Crystal & Symmetry & Case & Method & Surface formation energy [J/m^2] \\
\hline
rhombohedral AcPd2Al & R-3m, no. 166 & (10-14) surface plane & DFT (r2SCAN) & 0.94 \\